Relaxed structures from a DFT study of interstitial Be at the threading screw (c-type) dislocation in AlN (P63mc)

They can include metastable forms and reference structures, such as a clean host or a free molecule. Learned potentials proposed many of the starting structures, and made any amorphous part.

The defect in the dipole's cell (Al336BeN336, charge -2), relaxed in r2SCAN:
673
Lattice="17.0646 -18.8737 2.4891 20.2065 18.8737 -2.4891 0 0 9.9566" pbc="T T T"
N 26.652 11.683 -1.404
N 15.896 14.308 -1.381
N 17.398 11.656 -1.345
N 20.474 11.684 -1.198
N 23.563 11.691 -1.224
Al 14.239 9.895 -1.055
N 18.923 14.402 -1.064
N 22.02 14.398 -1.018
Al 26.673 9.878 -0.866
Al 15.804 7.224 -0.847
Al 25.112 7.19 -0.759
Al 17.361 9.879 -0.781
Al 15.816 12.549 -0.847
Al 18.905 7.184 -0.666
Al 20.459 9.881 -0.658
Al 23.564 9.884 -0.689
Al 25.124 12.574 -0.659
N 20.451 17.1 -0.731
Al 17.347 4.503 -0.581
Al 23.57 4.48 -0.562
Al 22.011 7.181 -0.639
Al 18.905 12.581 -0.615
Al 22.014 12.579 -0.557
Al 20.454 4.489 -0.498
Al 17.326 15.275 -0.463
Al 20.454 15.269 -0.343
N 34.34 1.786 -0.127
N 4.909 4.501 -0.091
Al 1.793 0.876 0.142
Al 4.895 0.88 0.119
N 7.975 4.612 0.097
Al 14.108 -0.92 0.186
Al 35.943 0.864 0.232
N 9.332 2.075 0.179
Al 7.94 0.927 0.264
N 31.14 1.762 0.335
N 32.838 4.503 0.289
N 9.594 7.202 0.382
Al 15.764 -3.58 0.483
Al 32.785 0.779 0.469
Al 6.451 3.595 0.493
N 11.152 9.882 0.501
N 11.068 -4.502 0.61
Al 29.581 -1.519 0.583
N 11.156 4.503 0.577
Al 11.063 1.506 0.67
N 29.722 4.517 0.7
N 12.71 7.203 0.735
Al 28.071 -3.846 0.779
Al 12.665 -3.526 0.825
Al 7.977 6.351 0.798
N 14.266 9.894 0.845
Al 9.447 3.776 0.882
N 28.189 7.197 0.884
N 12.871 1.964 1.027
Al 31.312 3.551 1.008
N 26.639 9.878 1.033
N 15.867 12.549 1.044
N 7.986 -4.487 1.074
N 31.342 -1.95 1.087
N 28.121 1.85 1.083
N 26.594 4.522 1.09
N 14.279 4.554 1.077
Al 11.119 6.311 1.148
N 15.819 7.207 1.054
N 25.077 7.197 1.138
N 17.382 9.875 1.117
Al 11.135 -6.287 1.191
Al 29.744 -6.302 1.217
N 9.566 -1.738 1.243
N 18.907 7.17 1.233
N 20.463 9.883 1.243
N 23.548 9.893 1.211
N 25.104 12.593 1.243
Al 9.576 -8.993 1.335
N 17.343 4.47 1.319
N 23.534 4.473 1.341
Al 29.78 6.286 1.303
N 21.996 7.178 1.263
Al 12.678 9.008 1.282
N 18.936 12.59 1.284
N 22.017 12.594 1.342
N 4.913 -4.479 1.37
N 20.44 4.466 1.403
Al 14.24 11.708 1.42
N 17.411 15.309 1.433
Al 31.354 -3.695 1.549
Al 9.57 -3.62 1.528
N 25.073 1.774 1.493
Al 28.187 3.648 1.524
Al 12.703 3.688 1.544
Al 28.225 8.978 1.477
Al 8.022 -6.303 1.567
N 6.436 -1.777 1.551
N 15.764 1.748 1.557
N 18.872 1.765 1.636
N 21.978 1.766 1.625
Al 14.237 6.349 1.552
Al 26.655 6.306 1.629
Al 15.792 9.011 1.595
N 20.485 15.294 1.554
N 3.358 -1.774 1.706
Al 29.601 1.001 1.703
Al 25.108 8.981 1.718
Al 26.661 11.647 1.679
Al 17.366 11.668 1.738
Al 15.793 14.367 1.711
N 34.329 -1.746 1.756
Al 17.336 6.296 1.79
Al 23.556 6.284 1.837
Al 18.904 8.976 1.787
Al 22.008 8.979 1.828
Al 6.475 -3.612 1.938
N 20.388 -0.929 1.931
N 23.447 -0.938 1.921
Al 15.771 3.608 1.893
Al 25.108 3.596 1.905
Al 20.449 6.283 1.89
Al 20.462 11.675 1.878
Al 23.565 11.676 1.855
N 17.284 -0.932 1.965
N 26.377 -0.932 1.954
N 1.794 0.92 2.042
N 4.902 0.928 2.025
Al 18.883 3.597 2.045
Al 21.998 3.591 2.047
Al 18.91 14.368 2.008
Al 3.363 -3.606 2.107
N 14.085 -0.977 2.106
N 29.17 -0.716 2.117
N 7.948 0.943 2.13
Al 26.624 0.886 2.103
N 35.936 0.921 2.125
Al 22.02 14.367 2.059
N 18.857 -3.617 2.23
N 21.963 -3.625 2.221
Al 7.881 -0.883 2.245
Al 10.665 -0.702 2.216
Al 14.135 0.948 2.172
N 25.072 -3.64 2.328
Al 17.312 0.909 2.309
Al 20.43 0.905 2.322
Al 23.544 0.9 2.274
Al 20.495 17.061 2.337
N 18.862 -14.385 2.37
N 20.418 -6.306 2.411
N 15.745 -3.62 2.378
Al 1.794 -0.917 2.426
Al 4.894 -0.914 2.367
N 32.729 0.912 2.374
N 10.978 1.014 2.439
N 6.471 3.62 2.399
N 15.74 -14.387 2.493
N 17.311 -11.696 2.543
N 20.42 -11.687 2.494
N 18.867 -8.998 2.52
N 21.972 -8.989 2.535
N 17.312 -6.305 2.484
N 23.53 -6.32 2.482
Al 35.912 -0.931 2.459
N 23.516 -11.654 2.598
N 15.765 -9.006 2.647
N 28.167 -3.724 2.622
Al 18.851 -1.785 2.631
Al 21.936 -1.791 2.619
Al 32.522 -1.021 2.645
N 14.202 -11.682 2.734
N 25.092 -9.007 2.7
N 14.208 -6.34 2.696
N 26.635 -6.345 2.718
N 12.636 -3.681 2.73
Al 27.879 -1.869 2.683
Al 15.732 -1.769 2.711
Al 24.96 -1.797 2.689
Al 3.345 1.775 2.712
N 9.551 3.701 2.742
N 8.023 6.328 2.699
Al 6.432 1.785 2.793
Al 17.31 -15.31 2.936
Al 20.416 -15.302 2.886
N 12.648 -8.992 2.907
Al 20.418 -4.486 2.875
Al 23.52 -4.496 2.928
Al 34.363 1.727 2.913
N 31.297 3.681 2.896
N 11.088 -11.676 3.032
Al 17.321 -4.483 2.951
Al 4.902 4.482 2.984
N 11.159 6.284 3.049
Al 14.201 -15.325 3.135
Al 18.871 -12.607 3.059
Al 21.966 -12.591 3.087
Al 20.422 -9.894 3.105
Al 18.876 -7.191 3.059
Al 21.97 -7.184 3.065
N 11.09 -6.303 3.092
N 29.771 -6.299 3.115
Al 9.49 1.859 3.054
Al 15.769 -12.611 3.18
Al 17.33 -9.907 3.159
Al 23.511 -9.873 3.204
N 9.541 -8.989 3.234
Al 15.788 -7.21 3.198
Al 25.066 -7.201 3.226
Al 14.24 -4.54 3.175
Al 26.614 -4.525 3.173
Al 7.973 4.528 3.228
N 29.741 6.305 3.204
N 12.713 8.98 3.183
Al 12.722 -1.958 3.313
Al 32.892 4.516 3.346
N 14.275 11.689 3.32
Al 12.673 -12.597 3.435
Al 14.23 -9.9 3.352
Al 26.634 -9.873 3.442
N 31.428 -3.751 3.36
N 9.431 -3.725 3.396
N 12.669 3.531 3.442
N 28.102 3.715 3.416
N 14.25 6.276 3.447
N 28.197 8.99 3.377
Al 12.682 -7.206 3.491
Al 28.192 -7.181 3.525
N 7.965 -6.33 3.467
Al 31.372 1.919 3.471
N 26.615 6.327 3.529
Al 9.566 7.203 3.452
N 15.813 8.98 3.494
Al 11.127 -9.9 3.648
N 29.642 1.293 3.577
N 25.089 8.991 3.618
Al 11.13 9.91 3.58
N 17.394 11.666 3.633
N 26.645 11.668 3.58
N 15.884 14.374 3.61
Al 11.105 -4.518 3.677
Al 29.798 -4.455 3.658
Al 11.075 4.508 3.675
N 17.349 6.267 3.689
N 23.539 6.272 3.739
N 18.918 8.965 3.686
N 22.008 8.975 3.729
N 6.442 -3.577 3.848
N 10.964 -1.363 3.805
N 15.784 3.563 3.784
N 25.073 3.574 3.814
Al 29.762 4.501 3.778
N 20.449 6.266 3.789
Al 12.666 7.205 3.823
N 20.478 11.678 3.78
N 23.563 11.692 3.755
Al 9.572 -7.213 3.853
N 18.884 3.57 3.943
N 21.982 3.567 3.947
Al 14.23 9.908 3.919
N 18.951 14.38 3.91
N 3.36 -3.577 4.006
Al 29.748 -0.675 3.993
N 26.583 0.866 3.979
Al 28.219 7.194 3.957
N 22.035 14.395 3.96
N 7.91 -0.866 4.09
N 14.124 0.867 4.085
Al 14.2 4.496 4.131
Al 15.779 7.199 4.129
Al 26.667 9.87 4.116
Al 15.809 12.578 4.1
Al 7.976 -4.598 4.191
Al 9.292 -2.056 4.216
N 17.304 0.875 4.202
N 20.421 0.876 4.221
N 23.521 0.869 4.176
Al 12.463 1.772 4.242
Al 28.036 1.991 4.154
Al 26.625 4.561 4.198
Al 25.096 7.205 4.221
Al 17.349 9.879 4.193
N 20.525 17.098 4.242
N 1.833 -0.879 4.322
N 4.898 -0.878 4.265
N 36.052 -0.866 4.345
Al 18.891 7.182 4.31
Al 22.001 7.183 4.341
Al 20.455 9.877 4.321
Al 23.559 9.888 4.291
Al 25.126 12.576 4.32
Al 4.913 -4.509 4.448
Al 17.316 4.494 4.394
Al 23.549 4.489 4.42
Al 18.913 12.569 4.365
Al 22.017 12.577 4.423
N 18.878 -1.816 4.529
N 21.977 -1.819 4.519
N 28.212 -1.812 4.55
N 33.103 -0.718 4.493
Al 20.439 4.489 4.48
Al 17.383 15.256 4.508
N 15.799 -1.827 4.606
N 25.088 -1.818 4.587
N 3.382 1.807 4.612
Al 15.708 1.805 4.579
Al 25.102 1.791 4.592
Al 20.475 15.266 4.63
Al 6.443 -1.811 4.69
N 6.518 1.807 4.694
Al 18.865 1.804 4.705
Al 21.99 1.798 4.702
N 17.309 -15.274 4.834
N 20.424 -15.268 4.787
N 17.324 -4.513 4.85
N 20.429 -4.507 4.775
N 23.55 -4.513 4.829
Al 3.368 -1.814 4.79
Al 34.507 -1.804 4.81
N 34.469 1.879 4.808
N 9.695 1.857 4.911
N 4.935 4.494 4.886
N 14.186 -15.28 5.025
N 18.874 -12.587 4.959
N 21.983 -12.575 4.988
N 20.431 -9.891 5.006
N 18.877 -7.202 4.959
N 21.987 -7.195 4.967
Be 31.696 -1.288 4.966
Al 17.343 -0.883 5.037
Al 20.433 -0.887 5.012
Al 23.537 -0.883 5.017
Al 26.707 -0.901 5.018
N 15.759 -12.588 5.078
N 17.326 -9.905 5.059
N 23.54 -9.877 5.103
N 15.785 -7.234 5.097
N 25.108 -7.2 5.123
N 14.265 -4.619 5.07
N 26.694 -4.497 5.064
N 12.915 -2.08 5.144
Al 1.822 0.878 5.12
Al 4.936 0.878 5.107
N 8.053 4.514 5.118
Al 14.306 -0.926 5.214
Al 8.127 0.922 5.194
Al 35.993 0.877 5.199
N 32.892 4.588 5.248
Al 17.294 -17.11 5.25
N 12.656 -12.552 5.328
N 14.211 -9.886 5.251
N 26.669 -9.884 5.341
Al 18.886 -3.582 5.309
Al 21.99 -3.586 5.295
N 31.463 2.03 5.308
Al 18.866 -14.406 5.448
N 12.652 -7.21 5.393
N 28.241 -7.19 5.421
Al 15.791 -3.597 5.444
Al 25.1 -3.583 5.408
Al 32.969 0.978 5.444
N 9.607 7.191 5.35
N 11.096 -9.889 5.547
Al 20.432 -6.282 5.49
Al 6.476 3.579 5.486
N 11.155 9.876 5.478
Al 15.76 -14.414 5.565
Al 17.328 -11.707 5.62
Al 20.422 -11.694 5.572
Al 18.881 -8.992 5.597
Al 21.975 -8.978 5.616
Al 17.339 -6.291 5.558
Al 23.537 -6.281 5.566
N 11.094 -4.508 5.575
N 29.841 -4.438 5.57
N 11.176 4.503 5.568
Al 23.512 -11.669 5.685
Al 15.795 -9.01 5.727
Al 28.227 -3.464 5.694
Al 11.192 -1.495 5.651
N 29.738 4.521 5.687
N 12.705 7.191 5.72
Al 14.235 -11.686 5.809
Al 25.084 -8.979 5.778
N 9.544 -7.203 5.753
Al 14.269 -6.352 5.79
Al 26.652 -6.272 5.783
Al 9.579 3.534 5.801
Al 8.018 6.296 5.769
N 14.265 9.88 5.819
Al 12.802 -3.773 5.859
Al 29.778 1.304 5.902
N 28.188 7.212 5.857
Al 12.682 -9.001 5.985
N 9.385 -1.963 6.027
N 28.015 1.95 5.994
Al 31.404 3.704 6.037
N 14.267 4.488 6.013
N 15.813 7.186 6.025
N 26.648 9.901 6.016
N 15.864 12.52 5.997
Al 11.127 -11.688 6.114
N 7.977 -4.554 6.094
N 26.602 4.549 6.097
Al 11.116 6.292 6.138
N 25.078 7.21 6.12
N 17.38 9.862 6.09
Al 11.134 -6.306 6.157
Al 29.752 -6.231 6.172
N 12.683 1.744 6.183
N 18.908 7.168 6.21
N 21.999 7.177 6.242
N 20.464 9.882 6.222
N 23.55 9.901 6.19
N 25.113 12.605 6.219
Al 9.578 -8.999 6.311
N 4.918 -4.474 6.348
N 17.344 4.473 6.297
N 23.542 4.466 6.321
Al 29.777 6.303 6.274
Al 12.679 8.996 6.26
N 18.934 12.585 6.266
N 22.019 12.597 6.322
N 20.445 4.465 6.381
Al 14.243 11.682 6.396
N 17.406 15.285 6.403
Al 9.552 -3.68 6.55
Al 31.392 -3.56 6.532
N 25.106 1.734 6.498
N 15.812 1.775 6.482
Al 12.681 3.626 6.472
Al 14.232 6.306 6.506
Al 28.229 8.992 6.456
N 20.485 15.294 6.529
Al 8.018 -6.345 6.57
N 6.495 -1.748 6.586
N 31.622 -1.718 6.558
N 18.891 1.767 6.607
N 21.996 1.76 6.605
Al 28.19 3.667 6.559
Al 26.656 6.327 6.62
Al 15.79 8.993 6.568
N 3.395 -1.771 6.692
N 34.588 -1.793 6.699
Al 25.113 8.996 6.699
Al 17.369 11.649 6.714
Al 26.682 11.682 6.658
Al 15.86 14.271 6.706
Al 17.337 6.295 6.768
Al 23.561 6.282 6.816
Al 18.906 8.973 6.765
Al 22.012 8.98 6.807
Al 23.572 11.685 6.833
Al 6.485 -3.608 6.918
N 17.338 -0.931 6.942
N 20.433 -0.929 6.911
N 23.544 -0.94 6.909
Al 15.778 3.612 6.87
Al 25.122 3.582 6.881
Al 20.452 6.282 6.868
Al 20.465 11.675 6.859
N 26.751 -1.026 6.955
N 1.828 0.921 7.022
N 4.949 0.929 7.003
Al 18.89 3.598 7.019
Al 22.005 3.588 7.026
Al 18.914 14.367 6.992
Al 22.025 14.373 7.037
Al 3.375 -3.604 7.09
N 14.302 -0.938 7.077
Al 30.233 -0.619 7.141
Al 26.726 0.884 7.088
N 35.986 0.922 7.111
N 8.155 0.975 7.115
N 17.335 -17.062 7.15
N 18.877 -3.617 7.209
N 21.986 -3.626 7.194
Al 8.123 -0.947 7.187
Al 11.562 0.739 7.163
Al 14.357 0.891 7.183
N 18.881 -14.38 7.348
N 15.771 -3.621 7.349
N 25.101 -3.649 7.301
Al 4.944 -0.912 7.35
Al 17.351 0.911 7.282
Al 20.448 0.905 7.301
Al 23.566 0.897 7.266
N 32.901 0.978 7.313
Al 20.48 17.054 7.331
N 20.429 -6.306 7.39
N 11.287 -0.979 7.399
Al 1.842 -0.915 7.41
Al 33.101 -0.878 7.376
N 6.493 3.615 7.383
N 15.774 -14.355 7.466
N 17.325 -11.685 7.52
N 20.433 -11.69 7.474
N 18.876 -8.996 7.498
N 21.983 -8.996 7.514
N 17.323 -6.306 7.459
N 23.541 -6.316 7.465
Al 36.048 -0.925 7.461
N 23.542 -11.683 7.581
N 15.774 -8.995 7.627
N 28.226 -3.69 7.62
Al 18.888 -1.785 7.612
Al 21.99 -1.792 7.592
Al 25.116 -1.794 7.616
N 14.221 -11.652 7.709
N 25.099 -9.011 7.674
N 26.656 -6.351 7.67
N 14.225 -6.324 7.69
N 12.696 -3.692 7.718
Al 15.81 -1.785 7.732
Al 3.376 1.777 7.687
Al 6.504 1.767 7.728
N 9.606 3.682 7.707
N 8.034 6.333 7.662
N 29.762 1.155 7.832
Al 17.329 -15.3 7.909
Al 20.434 -15.301 7.863
N 12.651 -8.98 7.885
Al 17.337 -4.487 7.925
Al 20.434 -4.485 7.853
Al 23.538 -4.488 7.912
Al 34.431 1.784 7.926
N 31.338 3.677 7.929
Al 18.881 -12.603 8.037
N 11.094 -11.659 8.016
Al 18.884 -7.19 8.037
Al 21.979 -7.187 8.044
Al 12.754 -1.844 8.013
Al 4.915 4.474 7.965
N 11.162 6.3 8.04
Al 14.242 -15.268 8.102
Al 21.979 -12.599 8.067
Al 17.337 -9.9 8.139
Al 20.43 -9.895 8.084
N 11.093 -6.275 8.059
N 29.786 -6.317 8.071
Al 26.634 -4.533 8.104
Al 15.785 -12.589 8.156
Al 23.525 -9.889 8.178
N 9.544 -8.969 8.213
Al 15.799 -7.203 8.185
Al 25.081 -7.202 8.192
Al 14.27 -4.521 8.201
Al 28.178 -1.96 8.195
Al 8.001 4.538 8.157
N 29.742 6.3 8.173
N 12.717 8.981 8.161
Al 14.238 -9.88 8.332
Al 9.514 1.961 8.301
N 12.821 3.726 8.343
N 14.281 11.666 8.3
Al 12.699 -12.548 8.417
Al 26.637 -9.885 8.416
N 31.465 -3.763 8.416
N 9.582 -3.519 8.449
Al 31.327 1.844 8.352
N 28.178 3.598 8.448
Al 32.919 4.516 8.355
N 14.292 6.328 8.407
Al 9.566 7.199 8.436
N 28.199 8.987 8.355
Al 12.685 -7.192 8.464
Al 28.196 -7.189 8.496
N 8.004 -6.271 8.465
N 26.638 6.295 8.514
N 15.829 8.989 8.469
Al 11.128 -9.883 8.629
Al 29.792 -4.52 8.623
Al 11.144 4.516 8.633
N 25.098 8.986 8.596
Al 11.125 9.885 8.559
Al 11.177 -4.496 8.673
N 29.88 -1.38 8.732
N 17.364 6.274 8.671
N 23.549 6.266 8.715
N 18.925 8.964 8.665
N 22.012 8.975 8.707
Al 9.588 -7.191 8.844
N 6.468 -3.562 8.809
N 11.277 1.381 8.77
N 15.815 3.576 8.78
N 25.092 3.554 8.777
Al 29.788 4.502 8.764
N 20.458 6.265 8.767
Al 12.683 7.212 8.791
N 18.903 3.569 8.919
N 21.997 3.565 8.925
Al 28.227 7.188 8.941
N 3.372 -3.575 8.987
N 26.69 0.814 8.993
N 14.334 0.871 9.031
Al 8.055 -4.489 9.148
N 8.128 -0.864 9.103
Al 28.368 1.775 9.096
Al 14.28 4.599 9.129
Al 31.554 -2.041 9.194
N 4.945 -0.877 9.242
N 32.988 -0.87 9.227
N 17.357 0.875 9.182
N 20.442 0.874 9.2
N 23.549 0.866 9.161
Al 12.955 2.06 9.17
Al 26.667 4.499 9.159
Al 9.789 -1.769 9.268
N 1.829 -0.885 9.308
Al 4.938 -4.496 9.424
N 36.006 -0.89 9.36
N 24.998 -1.862 9.5
N 18.844 -1.816 9.511
N 21.94 -1.828 9.487
Al 25.162 1.783 9.549
Al 6.543 -1.804 9.604
N 15.714 -1.811 9.634
N 3.348 1.806 9.587
N 6.438 1.822 9.625
Al 15.811 1.811 9.617
Al 18.898 1.806 9.691
Al 22.011 1.798 9.682
N 17.326 -15.266 9.811
N 20.439 -15.267 9.763
N 17.295 -4.504 9.828
N 20.41 -4.508 9.754
N 23.518 -4.526 9.811
Al 3.389 -1.811 9.763
Al 34.429 -1.823 9.813
N 18.876 -12.583 9.937
N 18.864 -7.198 9.939
N 21.972 -7.202 9.943
N 12.533 -1.855 9.871
N 14.221 -15.25 10.007
N 21.986 -12.583 9.967
N 17.318 -9.893 10.039
N 20.425 -9.892 9.984
N 26.571 -4.667 9.998
N 27.861 -2.156 10.024
Al 17.301 -0.881 10.027
Al 20.409 -0.889 9.988
Al 23.493 -0.9 9.976
N 15.766 -12.574 10.058
N 23.528 -9.892 10.076
N 25.072 -7.251 10.092
N 15.759 -7.202 10.082
N 14.182 -4.516 10.092
Al 26.502 -0.951 10.069
Al 17.327 -17.098 10.228
N 14.207 -9.879 10.231
N 12.663 -12.552 10.316
N 26.662 -9.896 10.319
Al 18.866 -3.582 10.286
Al 21.969 -3.588 10.275
Al 18.879 -14.401 10.425
N 12.637 -7.198 10.362
N 28.22 -7.226 10.403
Al 25.074 -3.611 10.376
Al 15.783 -14.394 10.548
N 11.095 -9.885 10.527
Al 17.326 -6.282 10.541
Al 20.422 -6.282 10.468
Al 23.522 -6.295 10.537
N 29.775 -4.562 10.503
Al 17.331 -11.697 10.6
Al 20.424 -11.695 10.55
Al 18.877 -8.988 10.576
Al 21.969 -8.983 10.591
Al 23.514 -11.678 10.655
Al 15.785 -8.991 10.707
N 9.546 -7.193 10.74
Al 14.239 -11.679 10.793
Al 25.067 -9.009 10.755
Al 26.596 -6.367 10.774
Al 14.227 -6.296 10.761
Al 12.678 -8.989 10.964
Al 11.127 -11.686 11.09
N 17.293 -17.072 12.13
